First-principles data

tetragonal LaMn2Ge2 (I4/mmm, tetragonal) by DFT (PBEsol) => magnetic moment 0.8 Bohr magnetons per atom [experimental value: saturation moment per atom = 0.6 μB (ThCr2Si2 type, powder, 4.2 K, at 20 kOe, Faraday method)]
B2 RuAl (Pm-3m), Ge substituting for Al, 1 in 16 by DFT (r2SCAN) => substitutional energy 0.5 eV
ilmenite-type LiNbO3(0001) slab, 14.2 Å slab by DFT (r2SCAN) => ionization potential 7.0 eV
WZ GaAs(10-10) slab, 3.5 Å slab by DFT (PBEsol) => conduction band minimum below the vacuum level 3.6 eV [experimental value: GaAs (F-43m): electron affinity = 4.07 eV (300 K)]
cubic AlAg3 (Pm-3m, cubic) by MACE-MPA-0 (machine-learned potential) => Θ_D (elastic) 226.7 K
L12 PtAu3(111) slab, 7.0 Å slab by DFT (r2SCAN) => E_vac − E_F 5.5 eV
tetragonal CrTiN2(110) slab (P4/mmm, tetragonal), 6.2 Å slab by SevenNet-0 (machine-learned potential) => surface energy 0.9 J/m2
FePd (R-3m), (11-20) surface, 8.0 Å film by SevenNet-l3i5 (machine-learned potential) => surface energy 1.5 J/m2